{"formula": "Ca2Ga0.714Al1.286O5", "sg": "Ima2", "case": "random alloy", "xc": "r²SCAN", "average Ga–O nearest-neighbor distance [Å]": 1.94, "average Al–O nearest-neighbor distance [Å]": 1.87}
{"formula": "Ni0.625Mg0.375TiO3", "sg": "R-3, rhombohedral", "case": "disordered solid solution", "xc": "r²SCAN+U", "average Ni–O nearest-neighbor distance [Å]": 2.08, "average Mg–O nearest-neighbor distance [Å]": 2.09}
{"formula": "BiSb3Te3", "sg": "R-3m, rhombohedral", "case": "disordered solid solution", "xc": "r²SCAN+rVV10", "average first-neighbour Bi–Bi interatomic distance [Å]": 3.06, "average Bi–Sb nearest-neighbor distance [Å]": 2.99, "average Bi–Te nearest-neighbor distance [Å]": 3.14, "average first-neighbour Sb–Sb interatomic distance [Å]": 2.91, "average Sb–Te nearest-neighbor distance [Å]": 3.09}
{"formula": "Sr0.25Ca0.75V3O7", "sg": "Pnma", "case": "random alloy", "xc": "r²SCAN+U", "average Sr–O nearest-neighbor distance [Å]": 2.52, "average Ca–O nearest-neighbor distance [Å]": 2.42}
{"formula": "BaZr0.381Sn0.619O3", "sg": "Pm-3m", "case": "random alloy", "xc": "r²SCAN", "average Zr–O nearest-neighbor distance [Å]": 2.09, "average Sn–O nearest-neighbor distance [Å]": 2.07}
{"formula": "Ni0.875Zn0.125O", "sg": "Fm-3m, cubic", "case": "disordered solid solution", "xc": "r²SCAN+U", "average Ni–O nearest-neighbor distance [Å]": 2.09, "average Zn–O nearest-neighbor distance [Å]": 2.11}
{"formula": "Pb0.756Sr0.244Se", "sg": "Fm-3m, cubic", "case": "disordered solid solution", "xc": "r²SCAN+rVV10", "average Pb–Se nearest-neighbor distance [Å]": 3.08, "average Sr–Se nearest-neighbor distance [Å]": 3.09}
{"formula": "(Ga0.9585Rh0.0415)2Se3", "sg": "Cc, monoclinic", "case": "disordered solid solution", "xc": "r²SCAN", "average Ga–Se nearest-neighbor distance [Å]": 2.43, "average Rh–Se nearest-neighbor distance [Å]": 2.43}
{"formula": "RuSi0.5Sc0.5", "sg": "Pm-3m, cubic", "case": "disordered solid solution", "xc": "r²SCAN", "average Ru–Si nearest-neighbor distance [Å]": 2.59, "average Ru–Sc nearest-neighbor distance [Å]": 2.70}
{"formula": "Ge(Se0.25S0.75)2", "sg": "I-42d, tetragonal", "case": "disordered solid solution", "xc": "r²SCAN+rVV10", "average Ge–Se nearest-neighbor distance [Å]": 2.35, "average Ge–S nearest-neighbor distance [Å]": 2.23}
{"formula": "CaV1.75Sc0.25O4", "sg": "P21/c", "case": "random alloy", "xc": "r²SCAN+U", "average V–O nearest-neighbor distance [Å]": 2.04, "average Sc–O nearest-neighbor distance [Å]": 2.10}
{"formula": "GdAl0.875Ga0.125O3", "sg": "Pnma", "case": "random alloy", "xc": "r²SCAN", "average Al–O nearest-neighbor distance [Å]": 1.91, "average Ga–O nearest-neighbor distance [Å]": 1.96}
{"formula": "HgCdTe (Hg fraction 0.886)", "sg": "F-43m, cubic", "case": "disordered solid solution", "xc": "r²SCAN+rVV10", "average Hg–Te nearest-neighbor distance [Å]": 2.83, "average Cd–Te nearest-neighbor distance [Å]": 2.82}
{"formula": "Ge0.875Pb0.125Se", "sg": "Pnma, orthorhombic", "case": "disordered solid solution", "xc": "r²SCAN+rVV10", "average Ge–Se nearest-neighbor distance [Å]": 2.56, "average Pb–Se nearest-neighbor distance [Å]": 2.87}
{"formula": "DyCo0.25Ru0.75Si", "sg": "Pnma, orthorhombic", "case": "disordered solid solution", "xc": "r²SCAN", "average Co–Si nearest-neighbor distance [Å]": 2.45, "average Ru–Si nearest-neighbor distance [Å]": 2.49}
{"formula": "Ba4GeAs3P", "sg": "P-43n", "case": "random alloy", "xc": "r²SCAN+rVV10", "average Ge–As nearest-neighbor distance [Å]": 2.48, "average Ge–P nearest-neighbor distance [Å]": 2.37}
{"formula": "(Gd0.125Y0.875)2Ti2O7", "sg": "Fd-3m, cubic", "case": "disordered solid solution", "xc": "r²SCAN", "average Gd–O nearest-neighbor distance [Å]": 2.43, "average Y–O nearest-neighbor distance [Å]": 2.41}
{"formula": "Y0.238Hf0.762NiAl", "sg": "P-62m, hexagonal", "case": "disordered solid solution", "xc": "r²SCAN", "average Y–Ni nearest-neighbor distance [Å]": 2.82, "average Y–Al nearest-neighbor distance [Å]": 3.05, "average Hf–Ni nearest-neighbor distance [Å]": 2.72, "average Hf–Al nearest-neighbor distance [Å]": 2.98}
{"formula": "CuAl0.633Sc0.367O2", "sg": "P63/mmc, hexagonal", "case": "disordered solid solution", "xc": "r²SCAN", "average Al–O nearest-neighbor distance [Å]": 1.93, "average Sc–O nearest-neighbor distance [Å]": 2.09}
{"formula": "Ag0.375Cu0.625InSe2", "sg": "I-42d, tetragonal", "case": "disordered solid solution", "xc": "r²SCAN+rVV10", "average Ag–Se nearest-neighbor distance [Å]": 2.62, "average Cu–Se nearest-neighbor distance [Å]": 2.42}
{"formula": "Ti0.5Sc0.5Rh3", "sg": "Pm-3m, cubic", "case": "disordered solid solution", "xc": "r²SCAN", "average Ti–Rh nearest-neighbor distance [Å]": 2.70, "average Sc–Rh nearest-neighbor distance [Å]": 2.76}
{"formula": "Cu2Cd0.5Co0.5SnS4", "sg": "I-42m, tetragonal", "case": "disordered solid solution", "xc": "r²SCAN", "average Cd–S nearest-neighbor distance [Å]": 2.53, "average Co–S nearest-neighbor distance [Å]": 2.30}
{"formula": "Mg0.25Zn0.75SiN2", "sg": "Pna21", "case": "random alloy", "xc": "r²SCAN", "average Mg–N nearest-neighbor distance [Å]": 2.07, "average Zn–N nearest-neighbor distance [Å]": 2.05}
{"formula": "Mg0.5Cu0.5WO4", "sg": "P2/c, monoclinic", "case": "disordered solid solution", "xc": "r²SCAN", "average Mg–O nearest-neighbor distance [Å]": 2.10, "average Cu–O nearest-neighbor distance [Å]": 2.09}
{"formula": "Bi4Ge0.5Sn0.5Te7", "sg": "P-3m1", "case": "random alloy", "xc": "r²SCAN+rVV10", "average Ge–Te nearest-neighbor distance [Å]": 3.02, "average Sn–Te nearest-neighbor distance [Å]": 3.13}
{"formula": "Sc0.233Ti0.767N", "sg": "Fm-3m, cubic", "case": "disordered solid solution", "xc": "r²SCAN", "remark": "Its Ti was calculated without spin, though such an ion may have a moment. In our three tests the state with spin was the lower, so these values may be a wrong state's", "average Sc–N nearest-neighbor distance [Å]": 2.18, "average Ti–N nearest-neighbor distance [Å]": 2.13}
{"formula": "Ca0.375Sr0.625SiO3", "sg": "P-1, triclinic", "case": "disordered solid solution", "xc": "r²SCAN", "average Ca–O nearest-neighbor distance [Å]": 2.48, "average Sr–O nearest-neighbor distance [Å]": 2.58}
{"formula": "IrAs0.75P2.25", "sg": "Im-3, cubic", "case": "disordered solid solution", "xc": "r²SCAN", "average Ir–As nearest-neighbor distance [Å]": 2.43, "average Ir–P nearest-neighbor distance [Å]": 2.36, "average first-neighbour As–As interatomic distance [Å]": 2.44, "average As–P nearest-neighbor distance [Å]": 2.38, "average first-neighbour P–P interatomic distance [Å]": 2.32}
{"formula": "Ge0.867Cd0.133Te", "sg": "R3m, rhombohedral", "case": "disordered solid solution", "xc": "r²SCAN+rVV10", "remark": "The semilocal gap was 0.05 eV narrower at other k-points than at the end members' valleys, so the gap is too wide by about that", "average Ge–Te nearest-neighbor distance [Å]": 3.02, "average Cd–Te nearest-neighbor distance [Å]": 3.05}
{"formula": "Al0.867Ru0.133As", "sg": "F-43m", "case": "random alloy", "xc": "r²SCAN", "average Al–As nearest-neighbor distance [Å]": 2.46, "average Ru–As nearest-neighbor distance [Å]": 2.38}
{"formula": "Ca3Ge0.095Sn0.905O", "sg": "Pm-3m", "case": "random alloy", "xc": "r²SCAN", "average Ca–Ge nearest-neighbor distance [Å]": 3.37, "average Ca–Sn nearest-neighbor distance [Å]": 3.40}
{"formula": "Ba(Y0.25La0.75)2PdO5", "sg": "P4/mbm, tetragonal", "case": "disordered solid solution", "xc": "r²SCAN", "average Y–O nearest-neighbor distance [Å]": 2.45, "average La–O nearest-neighbor distance [Å]": 2.54}